Simulation summary

At the r2SCAN level, BaPdPb [Pnma] shows an atomic volume of 28.2 Å^3/atom.

According to r2SCAN, Rh<sub>3</sub>Ga<sub>2</sub>Ge<sub>5</sub> [Fmm2] has an atomic volume of 16.3 Å^3/atom.

At the r2SCAN level, K2BeO2 [P21/c] shows an atomic volume of 15.8 Å^3/atom.

At the r2SCAN level, RaZnOSe [Cmcm] shows an atomic volume of 22.2 Å^3/atom.

At the r2SCAN level, Ca<sub>2</sub>GdNbO<sub>6</sub> [P2<sub>1</sub>] shows an atomic volume of 13.2 Å^3/atom.

According to PBEsol, ZrTcP [P-62m] has an atomic volume of 15.1 Å^3/atom.

According to r2SCAN+rVV10, NaLiPtSb [F-43m] has an atomic volume of 17.3 Å^3/atom.

According to r2SCAN, KCaRu4P4 [Cmmm] has an atomic volume of 18.1 Å^3/atom.

According to r2SCAN, NdAuO2 [P63/mmc] has an atomic volume of 18.5 Å^3/atom.

According to r2SCAN, Ti3CuAl8 [P4/mmm] has an atomic volume of 15.1 Å^3/atom.

At the r2SCAN level, Zr<sub>3</sub>Tl<sub>2</sub>N<sub>2</sub> [R-3m] shows an atomic volume of 17.4 Å^3/atom.

According to r2SCAN+rVV10, Si<sub>2</sub>O<sub>3</sub>S [Ima2] has an atomic volume of 17.4 Å^3/atom.

According to r2SCAN, Mn<sub>2</sub>Ni<sub>3</sub>Sb<sub>2</sub> [P-4m2] has an atomic volume of 15.2 Å^3/atom.

According to r2SCAN, ZrIrSi [Pnma] has an atomic volume of 16.0 Å^3/atom.

According to r2SCAN, Ti5NiSb2 [I4/mcm] has an atomic volume of 17.3 Å^3/atom.

According to r2SCAN, PbGeF<sub>6</sub> [R-3] has an atomic volume of 12.6 Å^3/atom.